Calculated properties

formula & space group & case & theory & result & measured \\
\hline
CdMnS2 & I-42d & - & DFT (PBE) & density 4.117 g/cc; average nearest-neighbor distance 2.433 angstrom; lattice parameter along the a axis 5.742 angstrom; cell parameter along the c axis 11.33 angstrom; ⟨d⟩ from the S site to its 4 NNs 2.478 angstrom & - \\
NbMoS3Se & P3m1 & - & PBE+D3(BJ) & density 5.435 g/cc; average nearest-neighbor distance 2.453 angstrom; lattice parameter along the a axis 3.251 angstrom; cell parameter along the c axis 12.15 angstrom; ⟨d⟩ from the Nb site to its 6 NNs 2.507 angstrom & - \\
WSiAs & P4/nmm & - & DFT (PBE) & density 10.12 g/cc; average nearest-neighbor distance 2.579 angstrom; lattice parameter along the a axis 3.490 angstrom; cell parameter along the c axis 7.724 angstrom; ⟨d⟩ from the W site to its 9 NNs 2.659 angstrom & - \\
Ba2LaTaO6 & Fm-3m & - & DFT (PBEsol) & density 7.095 g/cc; average nearest-neighbor distance 2.238 angstrom; lattice parameter along the a axis 8.647 angstrom; ⟨d⟩ from the La site to its 6 NNs 2.334 angstrom & - \\
AlTaO4 & Cmmm & - & DFT (PBEsol) & density 7.269 g/cc; average nearest-neighbor distance 1.942 angstrom; lattice parameter along the a axis 6.390 angstrom; b-axis lattice constant 6.517 angstrom; cell parameter along the c axis 2.983 angstrom; smallest separation between any aluminum atom and another atom 1.930 angstrom & AlTaO4 (alumotantite, Pbcn): density = 7.47 g/cm³ \\
ordered In0.5Al0.5Sb & P3m1 & - & DFT (PBEsol) & density 5.022 g/cc; average nearest-neighbor distance 2.710 angstrom; lattice parameter along the a axis 4.469 angstrom; cell parameter along the c axis 7.365 angstrom; ⟨d⟩ from the Al site to its 4 NNs 2.701 angstrom & - \\
ordered MgTe0.75Se0.25 & P-43m & - & DFT (r2SCAN) & density 3.663 g/cc; average nearest-neighbor distance 2.679 angstrom; lattice parameter along the a axis 6.328 angstrom; ⟨d⟩ from the Mg site to its 4 NNs 2.742 angstrom & - \\
HgZnF4 & I41/amd & - & DFT (PBE) & density 7.306 g/cc; average nearest-neighbor distance 2.279 angstrom; lattice parameter along the a axis 5.416 angstrom; cell parameter along the c axis 10.60 angstrom; ⟨d⟩ from the Hg site to its 8 NNs 2.409 angstrom & - \\
ordered Al0.75In0.25P & Amm2 & Imm2 ordered phase & DFT (PBE) & density 2.999 g/cc; average nearest-neighbor distance 2.402 angstrom; lattice parameter along the a axis 3.968 angstrom; b-axis lattice constant 7.943 angstrom; cell parameter along the c axis 11.23 angstrom & - \\
BeCd3Se2Te2 & P3m1 & - & DFT (PBE) & density 5.294 g/cc; average nearest-neighbor distance 2.625 angstrom; lattice parameter along the a axis 4.350 angstrom; cell parameter along the c axis 14.54 angstrom; ⟨d⟩ from the Be site to its 4 NNs 2.539 angstrom & - \\
CsYO2 & P4mm & - & DFT-LDA & density 5.241 g/cc; average nearest-neighbor distance 2.319 angstrom; lattice parameter along the a axis 4.220 angstrom; cell parameter along the c axis 4.516 angstrom; ⟨d⟩ from the Y site to its 4 NNs 2.168 angstrom & - \\
GdGa2AlO6 & Cm & - & DFT (PBE) & density 5.649 g/cc; average nearest-neighbor distance 1.889 angstrom; lattice parameter along the a axis 12.88 angstrom; b-axis lattice constant 3.224 angstrom; cell parameter along the c axis 6.077 angstrom; β angle of the conventional unit cell 102.1 degrees & - \\
Pb2ZrTiO6 & Pmm2 & started as Pm & DFT (PBEsol) & density 7.935 g/cc; average nearest-neighbor distance 2.036 angstrom; lattice parameter along the a axis 4.011 angstrom; b-axis lattice constant 7.940 angstrom; cell parameter along the c axis 4.268 angstrom; smallest separation between any lead atom and another atom 2.475 angstrom & - \\
MoRe & Cmmm & - & DFT (PBE) & density 15.25 g/cc; average nearest-neighbor distance 2.711 angstrom; lattice parameter along the a axis 3.131 angstrom; b-axis lattice constant 4.427 angstrom; cell parameter along the c axis 4.432 angstrom; smallest separation between any molybdenum atom and another atom 2.711 angstrom & - \\
PbSi3Ge4 & P3m1 & - & DFT (PBE) & density 4.955 g/cc; average nearest-neighbor distance 2.466 angstrom; lattice parameter along the a axis 4.069 angstrom; cell parameter along the c axis 13.61 angstrom; ⟨d⟩ from the Pb site to its 4 NNs 2.671 angstrom & - \\
Sn2HfTiO6 & I4mm & - & DFT (PBEsol) & density 7.083 g/cc; average nearest-neighbor distance 2.009 angstrom; lattice parameter along the a axis 5.580 angstrom; cell parameter along the c axis 8.429 angstrom; ⟨d⟩ from the Sn site to its 8 NNs 2.629 angstrom & - \\